Simulation summary

| crystal | space group | theory | shear modulus G [GPa] | Young modulus [GPa] |
|---|---|---|---|---|
| Be₅PoTe₄ | R3m, no. 160 | r2SCAN+rVV10 | 41 | 100 |